DFT results

compound; space group; theory; total magnetic moment per atom [μ_B/atom]
tetragonal TlS; I4/mcm, No. 140; DFT-r2SCAN; 0.00